Computed values

formula, case, functional, remark, "effective activation energy of defect diffusion, charge state +2, 100 to 400 °C [eV]", "log10 of the diffusion pre-exponential factor D0 in cm²/s, charge state +2, 100 to 400 °C"
an O vacancy in amorphous InGaZnO4 of low density (4.75 g/cm³), 168-atom sample no. 7, HISS + transition-state theory with r²SCAN prefactors, a learned potential made the glass; not checked against measurements, 1.68, -3.3